First-principles data

We ran MACE-MPA-0 (machine-learned potential) on LuYAl2O6 [P4/mmm, tetragonal] and found that its lowest optical-branch frequency at the BZ center (negative for an imaginary mode) is -94.50 cm^-1.
We ran MACE-MPA-0 (machine-learned potential) on Sr2HfZrO6 [Pmm2, orthorhombic] and found that its lowest optical-branch frequency at the BZ center (negative for an imaginary mode) is 44.55 cm^-1.
When ordered TiSi0.5Sn0.5 [Pmmm, orthorhombic] is calculated with PET-OMat-S (machine-learned potential), the lowest optical-branch frequency at the BZ center (negative for an imaginary mode) is 34.98 cm^-1.
We ran PBE+D3(BJ) on Ga2TeSe [P-6m2] and found that its lowest optical-branch frequency at the BZ center (negative for an imaginary mode) is 18.34 cm^-1.
When L10 PdZn [P4/mmm] (+2% uniaxial strain along [100]) is calculated with PBEsol, the lowest optical-branch frequency at the BZ center (negative for an imaginary mode) is 180.6 cm^-1.
When Mg2AsI [R3m, rhombohedral] is calculated with PBE+D3(BJ), the lowest optical-branch frequency at the BZ center (negative for an imaginary mode) is 40.48 cm^-1.
When ordered CdSe0.5Te0.5 [P3m1, trigonal] ((0001)-plane biaxial strain: +3%, cell clamped out of plane) is calculated with r²SCAN, the lowest optical-branch frequency at the BZ center (negative for an imaginary mode) is 34.56 cm^-1.
When CaPd2P2 [I4/mmm, tetragonal] is calculated with PBEsol, the lowest optical-branch frequency at the BZ center (negative for an imaginary mode) is 80.15 cm^-1.
When ScTaO4 [I-4m2] is calculated with PBEsol, the lowest optical-branch frequency at the BZ center (negative for an imaginary mode) is 109.0 cm^-1, the mean electronic dielectric constant ε∞ is 4.803, the n∞ (orientational average) is 2.192 and the Δn (ne − no) is -0.087.
When ScInAlN3 [P3m1, trigonal] (ε_biax = -1% in the (0001) plane) is calculated with PBEsol, the lowest optical-branch frequency at the BZ center (negative for an imaginary mode) is 133.5 cm^-1, the mean electronic dielectric constant ε∞ is 8.171, the n∞ (orientational average) is 2.859 and the Δn (ne − no) is 0.012.
When Si3Ge2Sn [P3m1, trigonal] ((0001)-plane biaxial strain: +1%, cell clamped out of plane) is calculated with r²SCAN, the lowest optical-branch frequency at the BZ center (negative for an imaginary mode) is 59.94 cm^-1.
We ran vdW-DF-cx on CsRbFCl [P4mm] and found that its lowest optical-branch frequency at the BZ center (negative for an imaginary mode) is 26.23 cm^-1.
We ran MACE-MPA-0 (machine-learned potential) on Re3Co5 [Pmm2, orthorhombic] and found that its lowest optical-branch frequency at the BZ center (negative for an imaginary mode) is 64.55 cm^-1.
When TiSi [Cmmm, orthorhombic] (ε_biax = -2.4% in the (100) plane) is calculated with PBEsol, the lowest optical-branch frequency at the BZ center (negative for an imaginary mode) is 191.7 cm^-1.
We ran LDA on Cd6S3Se2Te [P31m, trigonal] and found that its lowest optical-branch frequency at the BZ center (negative for an imaginary mode) is 34.68 cm^-1.
We ran SevenNet-0 (machine-learned potential) on ThSbS [P4/nmm] (on the lattice of ThSbSe) and found that its lowest optical-branch frequency at the BZ center (negative for an imaginary mode) is 30.77 cm^-1.